Calculated properties

Task: estimate the PET-OMat-S+D3(BJ) (machine-learned potential) result for Ga3AlAs3Sb (space group R3m).
Answer: ΔHf -0.24 eV atom⁻¹

Task: estimate the PET-MAD-S 1.6 (machine-learned potential) result for Hf4TaN4 (space group I4/m).
Answer: elastic constant C44 115.4 GPa, ν_VRH 0.253, longitudinal acoustic velocity (polycrystalline average) 5.383 km s⁻¹, vt (polycrystal) 3.095 km s⁻¹ and ΘD (elastic) 440.8 K